Simulation summary

We ran r2SCAN on r2SCAN+rVV10 geometries on a surface Ti atom (bonded to 8 Si, and to Cl of the adsorbate; 0.1 Å above the adsorbate-free surface's top heavy atom) beside reacted ClF3 (split into Cl (on Ti) and 3 × F (on Ti)) on TiSi<sub>2</sub>(001) (Strukturbericht C54, clean surface) (adsorption density 0.64 nm⁻²) (remark: the thin slab distorts; the surface is metastable, as it has a lower form; other products may be lower) and found that its ground-state q<sub>Bader</sub>(Ti) is 1.40 e and its Bader charge on Ti in the core-hole state, including the charge of the hole is 1.00 e.
We ran DFT-HSE06 on an added Sn atom (bonded to 4 O at 1.92 to 1.98 Å; 2.4 Å into the amorphous InGaZnO4 from the interface) at Sn on Ga's site with added H (charge +2; 3.1 Å into the amorphous InGaZnO4 from the interface) in a stack of amorphous SiO2 on amorphous InGaZnO4 (remark: one small model of the interface) and found that its ground-state IAO charge of Sn is 1.74 e.
We ran LAK on r2SCAN geometries on an In atom (bonded to 5 O; to 6 O without the defect; 2.32 Å from the defect) at an O vacancy (charge +2; the missing O was bonded to 2 In and 2 Ga; nearest metals Ga at 2.2 Å, In at 2.3 Å, Ga at 2.3 Å, In at 2.7 Å and Zn at 3.0 Å) in amorphous InGaZnO4 (remark: such values missed their lab check, which had only other elements; a learned potential made the glass; includes a lasting rearrangement of the glass) and found that its nuclear quadrupole interaction constant C_Q(¹¹⁵In) is -405 MHz.
When the dissociation of SiClN(C(CH<sub>3</sub>)(NCH<sub>3</sub>))(CH<sub>3</sub>)* into SiN(C(CH<sub>3</sub>)(NCH<sub>3</sub>))(CH<sub>3</sub>)* and Cl* on Ni-terminated δ-Ni<sub>2</sub>Si(100) (cell axes b < a < c) is calculated with rev-vdW-DF2 (remark: not checked against measurements; the surface itself rearranges), the reaction energy at infinite separation of the adsorbed species is -0.11 eV.
We ran DFT-r2SCAN on an O atom (bonded to 3 Ga; 3.01 Å from the defect) at an O vacancy holding one H (charge -1; as H on metal; the missing O was bonded to 3 Ga; nearest metals Ga at 1.6 Å, Ga at 1.6 Å, Ga at 2.1 Å, Ga at 3.3 Å and Ga at 3.4 Å) in am-Ga<sub>2</sub>O<sub>3</sub> (remark: not checked against measurements; a learned potential made the glass; metals trap two of the electrons, and in HSE06 such forms are almost never as stable as charge +1; without the cell's charged background, about 0.2 eV higher per unit of positive charge; with the core hole its sign may differ) and found that its initial-state ΔBE(O 1s) vs. the O mean in the defect-free film is -0.04 eV and its O 1s binding energy shift in the initial-state approximation, relative to the same atom without the defect is 0.08 eV.
When the Ruddlesden–Popper (RP) compound Ba<sub>2</sub>HfO<sub>4</sub> (coherently strained (001) film, biaxial ε<sub>∥</sub> = -2%, I4/mmm symmetry) is calculated with r2SCAN+rVV10 (remark: not checked against measurements), the O character of the VBM is 0.93, the Ba character of the VBM is 0.05, the Ba contribution to the conduction band minimum is 0.93 and the O contribution to the conduction band minimum is 0.07.
We ran transition-state theory on HSE06-D3(BJ)//r2SCAN+rVV10 on the reaction Si-H* + aniline → Si-NHPh* + H2 on low-cristobalite SiO<sub>2</sub>(101) carrying 4.9 Si-H moieties per nm² (cell footprint 1.63 nm², gas pressure set to 10 Pa) (remark: r2SCAN+rVV10 missed its lab check on sticking probabilities) and found that its log10(r<sub>net</sub> / s⁻¹) per site at 150 °C, competing reactions neglected is -16.5, its log10(r<sub>net</sub> / s⁻¹) per site at 250 °C, competing reactions neglected is -13.5, its log10(r<sub>net</sub> / s⁻¹) per site at 350 °C, competing reactions neglected is -11.4 and its log10(r<sub>net</sub> / s⁻¹) per site at 450 °C, competing reactions neglected is -9.8.
We ran transition-state theory on r2SCAN+rVV10 on the reaction Si-O + HCl → Si-Cl + H-O of one molecule with one Si-O bond in carbon-doped oxide (SiCOH) with two CH3 for every three Si (amorphous Si<sub>27</sub>C<sub>18</sub>O<sub>45</sub>H<sub>54</sub> model) (a single 1.63 Å bond, picked for its low TS energy, between the attacked Si (bound to 3 O, 1 C) and the leaving O (bound to 2 Si, bond angle 140°)) (remark: not checked against measurements; the glass is a bond-switching model; rough, as the saddle's unstable mode wasn't resolved; no tunnelling or back reaction) and found that its base-10 logarithm of the ZPE-inclusive rate prefactor in s⁻¹ at 25 °C is 10.4, its log₁₀ k (k in s⁻¹, from the reactant complex, 400 °C) is 2.0, its log10 of the reaction rate per bond in s⁻¹ at 400 °C, in equilibrium with the gas at 1 bar is -2.0, its base-10 logarithm of the ZPE-inclusive rate prefactor in s⁻¹ at 400 °C is 11.0, its log₁₀ k (k in s⁻¹, from the reactant complex, 900 °C) is 6.0 and its log10 of the reaction rate per bond in s⁻¹ at 900 °C, in equilibrium with the gas at 1 bar is 1.1.
When an F atom (bonded to 2 Zr of the surface) of reacted hexafluorobutadiene (split into C4F4 (on O and Zr) and 2 × F (on Zr)) on bare m-ZrO<sub>2</sub>(-111) surface (adsorption density 0.75 nm⁻²) is calculated with r2SCAN ΔSCF on r2SCAN+rVV10 geometries (remark: not checked against measurements; other products may be lower), the F 1s CLS (ref. F bonded to C in C<sub>4</sub>F<sub>6</sub> gas, heavy-neighbour distance 1.35 Å) is -4.68 eV, the initial-state part of the F 1s shift (relative to F bonded to C in gaseous C4F6, 1.35 Å from its heavy neighbour) is -2.47 eV and the final-state (screening) part of the F 1s shift (relative to F bonded to C in gaseous C4F6, 1.35 Å from its heavy neighbour) is -2.21 eV.
We ran HSE06 on r2SCAN geometries on an O atom (bonded to 2 In and 2 Zn; 3.36 Å from the defect) at an O vacancy holding one H (charge +1; as H on metal; the missing O was bonded to 1 Ga and 2 Zn; nearest metals Ga at 1.8 Å, Zn at 2.0 Å, Zn at 2.5 Å, Zn at 3.5 Å and Zn at 3.7 Å) in amorphous In-Ga-Zn oxide (In:Ga:Zn = 1:1:2) (remark: such values missed their lab check; a learned potential made the glass) and found that its electric quadrupole coupling constant C_Q of the O-17 nucleus is 2.29 MHz.
When Mo on Sc's site in ScAl7N8 (space group Cm) (an ordered alloy) is calculated with DD-RSH-CAM, the shortest Mo–N separation, defect charge +3 is 1.84 angstrom, the displacement of Mo from the lattice site in charge state +3 is 0.03 angstrom, the shortest Mo–N separation, defect charge +2 is 1.88 angstrom, the displacement of Mo from the lattice site in charge state +2 is 0.04 angstrom, the shortest Mo–N separation, defect charge +1 is 1.95 angstrom and the displacement of Mo from the lattice site in charge state +1 is 0.08 angstrom.
We ran r2SCAN ΔSCF on a defect pair of substitutional carbon and substitutional gallium (C<sub>Si</sub>–Ga<sub>Si</sub>) in diamond cubic silicon (space group Fd-3m) (charge -1, atom: C with 3 Si at 1.97 Å and 1 Ga at 2.15 Å, part of the defect) (remark: such values missed their lab check; one k-point can split like atoms by about 0.3 eV) and found that its ΔE<sub>B</sub>(C 1s) relative to C_Si (q = 0) is -0.83 eV, its C 1s BE shift due to initial-state effects, relative to the C-on-Si defect at q = 0 is -0.83 eV and its final-state relaxation contribution to the C 1s BE shift (reference: C on the Si sublattice at charge 0) is 0.00 eV.
We ran TASK on r2SCAN+rVV10 geometries on an IrAl(001)/BaTiO<sub>3</sub>(001)/IrAl(001) capacitor (P4mm film, Ir-terminated electrodes) under short-circuit boundary conditions (17 cation layers, TiO<sub>2</sub>-terminated, CsCl-type IrAl strained to match the film, abrupt interfaces, single domain) (remark: not checked against measurements; the electrode is strained by up to 6.2%; carriers spilled into the film in r2SCAN+rVV10, so barriers and fields reflect a pinned band edge, not the interface) and found that its out-of-plane internal field E<sub>int</sub> in the film (positive if parallel to the polarization) is -1.9 MV/cm.
We ran r2SCAN-D4//ωB97X-D3(BJ) on the gas-phase dissociative electron attachment e⁻ + NiCpF → NiCp⁻ + F (remark: not checked against measurements; a ground state's spin is unsure) and found that its thermochemical onset at 0 K is 4.63 eV.
When the removal of one surface atom as IrI3(g) on I-adsorbed Ir(111) (θ = 7.9 I/nm², initially adsorbate-free surface) (in-plane supercell area: 0.76 nm2) is calculated with rev-vdW-DF2//r2SCAN+rVV10 (remark: not checked against measurements; an upper bound), the removal energy at the easiest site found, with any ligands taken from the surface is 5.34 eV.
When Ni_3 adsorbed on NH-for-N substituted TiN(111) (the next N layer fully replaced by NH) (most stable structure located, not reacted with the substrate) is calculated with RPBE (remark: the same calculation in r2SCAN+rVV10 missed its lab check; rests on an intact structure that is metastable against reacting with the surface; a cluster reacted with the surface in this method; an idealized termination), the single-atom removal energy, referenced to an isolated adatom on the surface is 1.95 eV.
When rutile TiO2 with 2 Al for Ti and 1 O vacancy in 16 formula units (lowest arrangement found, (101) film clamped to the lattice of SnO2, space group P1, the ideal rutile cell's axes, single domain at 0 K and fixed strain) is calculated with DFT (LDA) (remark: the same calculation in r2SCAN+rVV10 missed its lab check; the rutile cell can't hold a distortion that may lower it; for one orientation of the dopants; undoped rutile TiO2 comes out much too soft), the mean zero-frequency dielectric permittivity ε(0) is 107, the static k value in the film thickness direction is 80.9, the static dielectric constant along a is 117, the static dielectric tensor component ε<sub>bb</sub> is 108 and the static ε<sub>r</sub> along c is 96.9.
When the reaction Cl* + SiH4 → H* + SiH3Cl on Si<sub>0.5</sub>Ge<sub>0.5</sub>(100)-2×1 surface with one chlorine atom bonded to each end of every dimer (1.22 nm² periodic slab model) is calculated with ωB97M-V//r2SCAN+rVV10 (remark: r2SCAN+rVV10 missed its lab check on barriers; one random arrangement of the alloy), the activation barrier relative to the adsorbed state is 1.34 eV and the transition-state energy relative to the separated reactants is 1.18 eV.
When an interstitial O<sub>2</sub> molecule in a-InZnO with In:Zn = 2:1 (at a site beside a void where it rests at charge 0 as a triplet O2 molecule, with O bonded to Zn at 2.20 Å, and O bonded to Zn at 2.22 Å) is calculated with DFT-r2SCAN (remark: a learned potential made the glass; not checked against measurements, and a related check on crystals missed; one site in one model; includes a lasting rearrangement of the glass), the effective correlation energy U_eff is 0.08 eV.
When amidinate ligand loss Al(Me-amd)(CH<sub>3</sub>)* → Al(CH<sub>3</sub>)* + Me-amd* on mixed Al/Rh-terminated RhAl(110) (Me-amd: N,N'-dimethylacetamidinate) is calculated with optB88-vdW//rev-vdW-DF2 (remark: the same calculation in rev-vdW-DF2 missed its lab check), the E<sub>a</sub> from the adsorbed reactant is 0.39 eV.
When an O atom (bonded to 3 Hf at 2.04 to 2.12 Å; 5.7 Å into the orthorhombic HfO2 from the interface) in a stack of (100)-oriented orthorhombic HfO<sub>2</sub> on amorphous SiO<sub>2</sub> is calculated with r2SCAN ΔSCF on HSE06 geometries (remark: atoms' shifts narrowly missed their lab check; one small model of the interface), the O 1s core-level shift (CLS) from the average BE inside the orthorhombic HfO<sub>2</sub> layer is -0.07 eV.
When O diffusing outward at the Pd(100) surface (1.6 O atoms/nm², from the most stable subsurface site within 2.15 Å of the surface to the most stable surface site) is calculated with BEEF-vdW + harmonic transition-state theory on rescaled rev-vdW-DF2 geometries and vibrations, the decadic logarithm of the 200 °C rate coefficient in s⁻¹ is 12.2, the decadic logarithm of the 300 °C rate coefficient in s⁻¹ is 12.4 and the decadic logarithm of the 400 °C rate coefficient in s⁻¹ is 12.5.
We ran r2SCAN-D4//ωB97X-D3(BJ) on dissociative electron attachment to gas-phase Mo(SiH<sub>3</sub>)F<sub>5</sub> producing MoF<sub>5</sub>⁻ and SiH<sub>3</sub> (remark: not checked against measurements) and found that its thermochemical onset at 0 K is -1.84 eV.
When substitutional Pb on the Ag site at the (111) intrinsic stacking fault in cubic silver (space group Fm-3m) is calculated with r2SCAN (VASP), the relaxation volume Ω<sub>rel</sub> in the bulk-like region distant from the fault is 10.5 Å³.
When P42/nmc-phase HfO<sub>2</sub> whose cation sites are 6.25% Dy and whose O sites are 1.56% vacant, the vacancies compensating the dopant (fully relaxed Hf<sub>30</sub>Dy<sub>2</sub>O<sub>63</sub> supercell, one special quasi-random structure) is calculated with DFT-PBEsol (remark: not checked against measurements), the smallest pseudocubic lattice constant is 5.064 angstrom, the intermediate pseudo-cubic cell parameter is 5.072 angstrom and the largest of the three pseudocubic cell lengths is 5.147 angstrom.
When oxygen vacancy near the a-HfO<sub>2</sub>/a-InGa<sub>3</sub>Zn<sub>2</sub>O<sub>8</sub> interface (1.0 Å into the amorphous HfO2 from interface 1, total charge +2, reaction: H in the O vacancy + H on a nearby anion → the vacancy + H2) is calculated with DFT-HSE06 (remark: one path at one site in one model; the H2 is bound to the site; the reactants have a lower arrangement; not checked against measurements), the E<sub>a</sub> (forward) is 0.61 eV.
When the fragmentation of surface-bound [Al(CH<sub>3</sub>CH(CH<sub>2</sub>)CH<sub>3</sub>)2(acac)] into Al(CH<sub>3</sub>CH(CH<sub>2</sub>)CH<sub>3</sub>)2 and acac adsorbates on the aluminum/nickel-terminated (110) facet of NiAl (acac: acetylacetonate) is calculated with rev-vdW-DF2 (remark: this method missed its lab check; only an estimate, as no saddle converged), the E<sub>a</sub> from the adsorbed reactant is 1.05 eV and the energy of the activated complex relative to the reactant in the gas phase is -0.16 eV.
When gaseous AlMe2(NEt2)⁻ (doublet, anion of: (diethylamido)dimethylaluminium) is calculated with ωB97X-D3(BJ) (remark: the ion is at best metastable), the ZPVE is 5.687 eV.
We ran HSE06 on r2SCAN geometries on an O atom (bonded to 4 In; to 5 In without the defect; 2.65 Å from the defect) at an O vacancy holding two H (charge 0; as two H on metals; the missing O was bonded to 4 In; nearest metals In at 2.1 Å, In at 2.2 Å, In at 2.6 Å, In at 2.6 Å and In at 3.5 Å) in amorphous InGaO_x (In/Ga = 2/1) (remark: such values missed their lab check; a learned potential made the glass) and found that its electric quadrupole coupling constant C_Q of the O-17 nucleus is -1.89 MHz.
When Al(CH<sub>3</sub>)<sub>3</sub>Cl* dissociation to Al(CH<sub>3</sub>)<sub>3</sub>* + Cl* on the IrAl(110) surface exposing both Al and Ir is calculated with harmonic transition-state theory on rev-vdW-DF2 (remark: this method missed its lab check on barriers; a bond is so stretched that an adsorbate may be little more than its pieces; further bonds break past the saddle), the common logarithm of the rate constant of the back reaction in s⁻¹ per site, at 300 °C and unit coverages is 5.5.
When the reaction O-H* + Hf(NMe2)4 → O-Hf(NMe2)3* + HNMe2 (Hf(NMe2)4 = tetrakis(dimethylamido)hafnium) at a full inhibitor layer of pyridine (bound by pyridine + H* → C5H6N*; 1.4 per nm²), less one molecule per cell, on amorphous TiO2 with 4.1 OH per nm² (1.46 nm² cell, gas at 10 Pa) is calculated with transition-state theory on HSE06-D3(BJ)//r2SCAN+rVV10 (remark: not checked against measurements; one patch of a glass that a learned potential made; with estimated vibrations), the E<sub>a</sub>,des of the gaseous product at 250 °C (Arrhenius) is 1.25 eV and the log10(k<sub>des</sub>/s⁻¹) of the gaseous product at 250 °C is 6.0.
We ran HSE06 ΔSCF on r2SCAN+rVV10 geometries on a C atom (bonded to 3 H and C) of intact adsorbed Pt(MeCp)Me3 on clean α-Al<sub>2</sub>O<sub>3</sub>(0001) surface (adsorption density 0.73 nm⁻²) (remark: not checked against measurements) and found that its core-level C 1s binding-energy shift (relative to C bonded to 3 H and C in gaseous Pt(MeCp)Me3) is -0.67 eV.